Simulation summary

HISS run on substitutional In on an Al site near the amorphous Al₂O₃/amorphous InGa₃Zn₂O₈ interface, layer: amorphous Al₂O₃, distance from interface 2: 2.3 Å, bonded atoms: 4 O (remark: one site in one model; shallow levels aren't counted) finished: stable charge state at the VBM of amorphous InGa₃Zn₂O₈ = 2 e, equilibrium charge state at EF = EC in a-InGa₃Zn₂O₈ = 0.00 e
HISS run on ordered Hf₀.₅Zr₀.₅O₂ (#7), defect pair of an oxygen-site vacancy and a substitutional yttrium impurity at the zirconium site, 1Hf+2Zr-coordinated O site (mean 2.11 Å), net spin polarization 0 μB in the +1 charge state and 1 μB in the 0 charge state (remark: this method missed its lab check) finished: E(+/0) - E_VBM = 4.52 eV, E_CBM - E(+/0) = 1.98 eV
r2SCAN ΔSCF on r2SCAN+rVV10 geometries run on clean (11-20) surface of the 4H polytype of SiC, C atom (in C4H12NSi; bonded to 3 H and Si; one of 2 alike) of reacted SiMe3(NMe2) (split into C4H12NSi (on C and Si) and CH3 (on Si)), adsorbed at an areal density of 0.93/nm² (remark: its lab check passed, but had no case like this; other products may be lower) finished: EB(C 1s) (adsorbate-free surface E_vac = 0, calibrated to one experimental line) = 290.05 eV, C 1s chemical shift referenced to the substrate's own C 1s line = 2.25 eV, C 1s core-level shift excluding final-state screening, relative to the same line of the substrate = 0.70 eV, C 1s final-state shift vs. the substrate line = 1.55 eV
RPBE run on O diffusion along the Σ5 (001) twist grain boundary in bcc W (remark: the same calculation in r2SCAN missed its lab check) finished: E_seg relative to the most stable bulk W site (negative = bound) = -2.90 eV
LAK on r2SCAN geometries run on amorphous oxide with a metal composition of In:Ga:Zn = 2:3:1, O atom (bonded to 1 In, 2 Ga and 1 Zn; 2.75 Å from the defect) at an O vacancy with one H 2.9 Å away (charge -1; as H on metal; the missing O was bonded to 1 In and 2 Ga; the metals nearest to the vacant site are Ga at 1.4 Å, Ga at 1.6 Å, In at 2.2 Å, Ga at 2.8 Å and Ga at 3.5 Å) (remark: such values missed their lab check; a learned potential made the glass; metals trap two of the electrons, and in HSE06 such forms are almost never as stable as charge +1) finished: C_Q(¹⁷O) = -3.08 MHz
r²SCAN run on AlN(0001) with three F for every four top Al atoms, recoil ejection of F from the surface, 1.00 nm² slab at 0 K, outermost F launched along the outward normal, 1 bond to substrate Al (remark: not checked against measurements) finished: ΔE for removal of neutral F to infinity (all atoms frozen) = 7.02 eV
r²SCAN run on amorphous In-Zn mixed oxide with a molar In-to-Zn ratio of 1:1, O atom (bonded to 2 In and 2 Zn; 2.63 Å from the defect) at an O vacancy (charge 0; the missing O was bonded to 4 In; nearest metals In at 1.4 Å, In at 2.0 Å, In at 2.4 Å, In at 2.5 Å and Zn at 3.3 Å) (remark: such values missed their lab check; a learned potential made the glass) finished: C_Q(¹⁷O) = 2.02 MHz, quadrupole asymmetry parameter η = 0.70
ωB97X-D3(BJ) run on gaseous CoCp(chd)⁺, doublet, cation of: (1,3-cyclohexadiene)(cyclopentadienyl)cobalt finished: min. Co-C distance (centre to ligand) = 2.034 Å, max. central atom-ligand distance d(Co-C) = 2.126 Å, Cp-Co-chd angle = 164 degrees
r²SCAN run on zinc-blende ZnS (#216), substitutional chromium impurity at the zinc site, ground-state structure at each charge state q (remark: not checked against measurements) finished: Ω_rel at q = 0 = 3.4 Å³, biaxial strain coefficient of the defect formation energy ((001) plane, tensile positive), lowest value over all orientations, charge state 0 = -62 meV/%, max. slope of formation energy vs. (001) biaxial tensile strain across orientational variants of the defect, charge 0 = 11 meV/%, dE_f/dε for uniaxial stress ∥ [110] (ε > 0 in tension, q = 0, min. over orientations) = -32 meV/%, highest slope of formation energy vs. tensile strain among defect orientations, uniaxial stress along [110], charge 0 = 6 meV/%
r2SCAN with semicore states run on amorphous Ga-Zn oxide (Ga:Zn = 1:1), O atom (bonded to 2 Ga and 1 Zn at 1.83 to 1.98 Å) (the lower in coupling of 2 such), defect-free, quenched sample 6 (remark: such values missed their lab check; a learned potential made the glass) finished: C_Q(¹⁷O) = 4.83 MHz
HSE06-D3(BJ)//r2SCAN+rVV10 run on unpassivated clean AlSb(110) surface, reaction Sb(CH3)3(g) → Sb(CH3)2* + CH3* (dissociative adsorption; Sb(CH3)2 goes to the Sb atom and CH3 to the Al atom) at two bonded surface atoms (bare Al and bare Sb), cell cross-section 1.61 nm² parallel to the surface (remark: r2SCAN+rVV10 missed its lab check on barriers; a higher saddle may lie on the way) finished: ΔE‡ (from the adsorbed state) = 1.84 eV, ETS − E(separated reactants) = 0.33 eV, reverse activation energy = 2.37 eV
HSE run on H interstitial near the m-ZrO₂(001)/a-SiO₂ interface, host a-SiO₂, depth from interface 1: 1.5 Å, bonded neighbors: 1 O at q = +1, 1 Si at q = -1 (remark: one site in one model; one charge is only metastable; includes a wider rearrangement of the stack; the H stays a proton, with its electrons on the stack's own atoms; not converged with the cell's size; its depth differs with its charge; this method missed its lab check) finished: thermodynamic transition level ε(+1/0) referenced to the valence band maximum of monoclinic ZrO₂ = 5.35 eV, thermodynamic transition level (+1/0) below the monoclinic ZrO₂ CBM = -0.14 eV, ε(+1/0) − E_VBM, a-SiO₂ = 5.89 eV, CTL (+1/0) depth below the a-SiO₂ CBM = 1.58 eV
r²SCAN run on amorphous InGaZnO4, O atom (bonded to 2 In and 1 Ga; 2.26 Å from the defect) at an O vacancy holding one H (charge -1; as H on metal; the missing O was bonded to 3 In; nearest metals In at 1.7 Å, In at 1.8 Å, In at 2.2 Å, Zn at 3.1 Å and In at 3.2 Å) (remark: not checked against measurements; a learned potential made the glass; it may ionize in a larger cell; metals trap two of the electrons, and in HSE06 such forms are almost never as stable as charge +1; without the cell's charged background, about 0.2 eV higher per unit of positive charge; with the core hole its sign may differ) finished: initial-state oxygen 1s core-electron binding energy minus its mean value in the film without defects = -0.19 eV, initial-state ΔBE(O 1s) vs. the same atom without the defect = -0.39 eV
PBEsol + non-self-consistent spin-orbit coupling on rescaled r2SCAN geometries run on Os₂Al₃ (#139), freestanding (110) thin film (t = 1.1 nm), number of atomic layers: 5, T: 300 K, transport axis: [1-1-1] (remark: not checked against measurements) finished: ballistic conductance per unit width at E − EF = -0.2 eV = 5.26 G₀/nm, ballistic conductance per unit width at E − EF = -0.1 eV = 5.56 G₀/nm, ballistic conductance per unit width at E − EF = +0.1 eV = 4.05 G₀/nm, ballistic conductance per unit width at E − EF = +0.2 eV = 3.43 G₀/nm
rev-vdW-DF2 run on pyridine adsorbed on bare WC(0001), ending in W, coverage 1.14 per nm², intact finished: shortest N-W bond length between adsorbate and surface = 2.08 Å
B3LYP-D4/C-PCM run on fifth intermediate in the aqueous oxidation of the Cd-Te bond of Cd(OH)(H2O)2-TeH (a cluster model of CdTe) by H2O2, 3 further explicit waters, etchant at 1 mol/L, multistep oxidation; at this point: with the bond whole and a new group other than water on the metal after the oxidant has split finished: Cd-Te bond distance (bond to the leaving group) = 2.848 Å
rev-vdW-DF2 run on otherwise H-covered Si(110), band of the Ge-H stretch of GeH bonded to Ge and two Si (one mode per cell) at the reacting site after the step GeH4(g) → GeH3* + H* (at two bonded surface atoms (bare Ge and bare Ge)), 1.3 nm² cell (remark: the product may have lower forms) finished: harmonic wavenumber = 1969 1/cm
DD-r2SCAN run on zinc-blende BN, boron-site vacancy, net magnetization 1 μB (q = -2), 0 μB (q = -3) finished: E(2-/3-) - E_VBM = 3.90 eV, E_CBM - E(2-/3-) = 2.77 eV
rev-vdW-DF2 run on H_i (intralayer) in free-standing monolayer 1T-HfSe₂ (remark: depends on the cell's size; the same atoms are lower as another defect; not checked against measurements) finished: binding energy of the free neutral atom to the sheet (positive if bound) = 1.37 eV
r²SCAN run on CoSi (#198), freestanding (110) thin film (t = 0.62 nm), 12-layer slab, both surfaces Si-terminated, cut 0.58 Å above the underlying Co/Si layer, ordered N overlayer at 3.7 atoms/nm² on the upper surface only (remark: magnetic here, unlike the bulk, perhaps spuriously; the adsorbed layer is unstable against desorbing as molecules) finished: optimized spacing between layers 1 and 2, counted from the top surface = 0.559 Å, optimized spacing between layers 2 and 3, counted from the top surface = 0.635 Å, optimized spacing between layers 3 and 4, counted from the top surface = 0.110 Å
rev-vdW-DF2 run on the reaction Al(acac)* → Al* + acac* on Al/Cu-terminated θ-CuAl2(101), acac: acetylacetonate (remark: this method puts whole depositions too far uphill) finished: energy of reaction with all species adsorbed separately = 0.12 eV
r2SCAN + T-matrix and Boltzmann transport run on wurtzite GaN (P63mc), interstitial Fe, charge +1, 3 unpaired electrons, no free-carrier scattering, 1e20 defects/cm³, averaged over directions (remark: this method missed its lab check on dopants that give free carriers; the defect's scattering is probably a little low; leaves out scattering by the defect's spin or reorientation) finished: lattice contribution to the thermal conductivity at 200 K = 148 W/(m K), lattice contribution to the thermal conductivity at 400 K = 82.0 W/(m K), lattice contribution to the thermal conductivity at 600 K = 60.0 W/(m K)
r2SCAN+rVV10 run on TiN/Al₀.₆₇Sc₀.₃₃N/TiN stack in short circuit ((0001)-oriented wurtzite film, Ti-terminated (111) electrodes), 8 cation planes thick, ordered alloy with zigzag chains of the rarer cation, rock-salt TiN strained to fit the film, abrupt single-domain model, with 1/3 H added for each outermost cation at its top interface, at the bottom electrode (remark: this method missed its lab check; the electrode is strained by up to 5.6%; includes any change in the interface's bonding) finished: ferroelectric modulation of the electron barrier height (polarisation away from minus towards the electrode) = -1.08 eV, effective screening length λ_eff = -0.042 Å
HSE run on rutile TiO₂ (#136), substitutional rhodium impurity at the titanium site, charge +2, spin 3/2, about C2 symmetry, nucleus: O with 1 Rh at 1.95 Å and 2 Ti at 1.96 to 1.99 Å, 1.95 Å from the atom with the most spin, mean of 2 alike (remark: the ground state is unsure) finished: smallest-magnitude principal value of the ¹⁷O hyperfine tensor = -2.71 MHz, ¹⁷O HFC principal value Aii (second largest in magnitude) = 5.09 MHz, ¹⁷O principal hyperfine coupling constant (largest in magnitude) = -9.11 MHz, core spin-polarisation contribution to A_iso(¹⁷O) = 4.81 MHz
CCSD(T)//ωB97X-D3(BJ) run on gas-phase dissociative ionization e⁻ + MnCp(OH) → MnCp⁺ + OH + 2 e⁻ (remark: not checked against measurements) finished: thermochemical threshold at 0 K = 11.02 eV
HISS run on ZnTe, zinc-site vacancy, net magnetization 0 μB (q = 0), 1 μB (q = -1) (remark: the spin is unsure; one vibration describes it poorly; from an extrapolated curve; such barriers missed their lab check, and real ones can be far lower) finished: Marcus barrier for conduction-band electron capture by the 0 charge state = 0.16 eV, classical activation energy for hole capture at charge -1, from the CC diagram = 0.25 eV, hole capture barrier from Marcus theory (initial charge state -1) = 0.13 eV
r²SCAN run on hexagonal La₂O₃, defect pair of a substitutional silicon impurity at the lanthanum site and a substitutional aluminum impurity at the lanthanum site, charge -1, C1 symmetry, local vibrational mode: the 5th highest of 7, mainly a stretch of O-Al (remark: its lab check passed, but had no case like this; the structure may be metastable in r2SCAN) finished: harmonic wavenumber = 657 1/cm
HSE run on Be and Ge co-doped wurtzite GaN (4.17% and 4.17% of cation sites, respectively), zero stress, one Ga₄₄Be₂Ge₂N₄₈ special quasirandom structure (SQS) (remark: not checked against measurements) finished: ε11^S (static, ⊥ c) = 9.36, static k value along c at fixed strain = 10.38
HISS run on F_O in amorphous In-Ga oxide (In:Ga = 1:1), O site, d(Ga–O) = 1.85, 1.88, 2.04 Å in the defect-free cell (remark: a learned potential made the glass; not checked against measurements; one site in one model; includes a lasting rearrangement of the glass) finished: Fermi level, counted upwards from the conduction band minimum, at which the ion takes two electrons and parts into a neutral O vacancy and a distant ion (charge +1) = 0.76 eV
HSE run on Bi on Mo's site in free-standing monolayer 2H-MoTe2 (remark: not checked against measurements) finished: formation energy when neutral (from solid Bi and bcc Mo) = 4.03 eV
HSE06 ΔSCF on r2SCAN+rVV10 geometries run on pristine am-HfO₂ surface, surface Hf atom (bonded to 5 O, and to S of the adsorbate; 1.7 Å below the adsorbate-free surface's top heavy atom) beside reacted EtSH (split into C2H5S (on Hf) and H (on O)), adsorbed at an areal density of 0.84/nm² (remark: its lab check passed, but had no case like this; one small patch, and a learned potential made the glass; its calibration, in a metal, may not carry over; other products may be lower; less sure for a transition metal in a compound) finished: EB(Hf 4f7/2) (adsorbate-free surface E_vac = 0, calibrated to one experimental line) = 21.57 eV
ωB97M-V/SMD//B3LYP-D4 run on breaking of the Si-O bond in a cluster model of SiO₂, Si(OSiH₃)₃-OH, on reaction with NH₂O⁻ in the aqueous phase, with 3 extra explicit water molecules and 1 M etchant, via an associative route (remark: this method missed its lab check) finished: in vacuo electronic energy contribution to the free energy of activation at 25 °C = 64.6 kJ/mol, continuum solvation contribution to the Gibbs energy of activation at 25 °C = 7.2 kJ/mol, vibrational zero-point term in the activation Gibbs energy at T = 25 °C = -1.2 kJ/mol, thermal enthalpy component of the free energy barrier at 25 °C = -5.4 kJ/mol, entropic contribution (−TΔS‡) to the Gibbs free energy of activation at 25 °C = 18.1 kJ/mol